DFT results

| Compound | Space group | Theory | Result |
|---|---|---|---|
| Y-Ni-Ga compound Y₄Ni₃Ga | Pmm2 | DFT (r2SCAN) | elastic stiffness C44 34.2 GPa; elastic stiffness C55 23.4 GPa; elastic stiffness C66 41.2 GPa |
| LaHfO₂N | I2₁2₁2₁ | DFT (r2SCAN) | elastic stiffness C44 89.9 GPa; elastic stiffness C55 96.6 GPa; elastic stiffness C66 86.6 GPa |
| La2Pt3AlSi4 | P-4m2 | DFT (r2SCAN) | elastic stiffness C11 219 GPa; elastic stiffness C12 79.9 GPa; elastic stiffness C13 111 GPa; elastic stiffness C33 211 GPa; elastic stiffness C66 48.9 GPa |
| Mg-Pd-In compound MgPdIn₂ | Cmcm | DFT (r2SCAN) | elastic stiffness C44 30.4 GPa; elastic stiffness C55 55.4 GPa; elastic stiffness C66 33.7 GPa |
| SnW₃(PO₄)₆ | P1 | r²SCAN+U | elastic stiffness C45 1.1 GPa; elastic stiffness C46 1.2 GPa; elastic stiffness C56 -5.8 GPa |
| calcium lanthanum yttrium selenide (CaLa₃Y₂Se₆) | C2/m | r²SCAN+rVV10 | elastic stiffness C11 123 GPa; elastic stiffness C12 36.4 GPa; elastic stiffness C13 64.4 GPa; elastic stiffness C22 123 GPa; elastic stiffness C23 64.7 GPa; elastic stiffness C33 99.9 GPa |
| Sr₂La₄Sb₃N₂ | I4/mmm | r²SCAN+rVV10 | elastic stiffness C11 107 GPa; elastic stiffness C12 49.8 GPa; elastic stiffness C13 29.8 GPa; elastic stiffness C33 104 GPa; elastic stiffness C44 26.0 GPa; elastic stiffness C66 43.3 GPa |
| Dy3Pd2Ga9 | Immm | DFT (r2SCAN) | elastic stiffness C11 175 GPa; elastic stiffness C12 78.3 GPa; elastic stiffness C13 58.9 GPa; elastic stiffness C22 109 GPa; elastic stiffness C23 85.5 GPa; elastic stiffness C33 172 GPa |
| B₆O | Cmcm | DFT (r2SCAN) | elastic stiffness C11 615 GPa; elastic stiffness C12 75.5 GPa; elastic stiffness C13 89.6 GPa; elastic stiffness C22 467 GPa; elastic stiffness C23 66.6 GPa; elastic stiffness C33 593 GPa |
| Zr₆P₂N | C2/m | DFT (r2SCAN) | elastic stiffness C46 10.7 GPa |
| Sr-Pd-Ag compound Sr₄Pd₂Ag₅ | P2/m | DFT (r2SCAN) | elastic stiffness C11 70.6 GPa; elastic stiffness C12 34.3 GPa; elastic stiffness C13 28.1 GPa; elastic stiffness C22 64.4 GPa; elastic stiffness C23 39.0 GPa; elastic stiffness C33 63.9 GPa |
| La-Ir-Au-Al compound La₂IrAu₃Al₄ | P-4m2 | DFT (r2SCAN) | elastic stiffness C11 171 GPa; elastic stiffness C12 66.7 GPa; elastic stiffness C13 90.8 GPa; elastic stiffness C33 153 GPa; elastic stiffness C44 52.1 GPa; elastic stiffness C66 17.1 GPa |
| Co-Al compound Co₃Al | Cmcm | DFT (r2SCAN) | elastic stiffness C11 257 GPa; elastic stiffness C12 133 GPa; elastic stiffness C13 142 GPa; elastic stiffness C22 343 GPa; elastic stiffness C23 46.0 GPa; elastic stiffness C33 358 GPa |
| Y₈Ge₃PS₄ | R-3m | DFT (r2SCAN) | elastic stiffness C11 148 GPa; elastic stiffness C12 41.7 GPa; elastic stiffness C13 49.9 GPa; elastic stiffness C33 135 GPa; elastic stiffness C44 67.1 GPa; elastic stiffness C14 -13.7 GPa |
| strontium hafnium fluoride (SrHfF₆) | P2₁/c | DFT (r2SCAN) | elastic stiffness C46 -2.8 GPa |
| ScCu2Si2 | I4/mmm | DFT (r2SCAN) | elastic stiffness C11 211 GPa; elastic stiffness C12 74.8 GPa; elastic stiffness C13 92.7 GPa; elastic stiffness C33 249 GPa; elastic stiffness C44 89.8 GPa; elastic stiffness C66 62.6 GPa |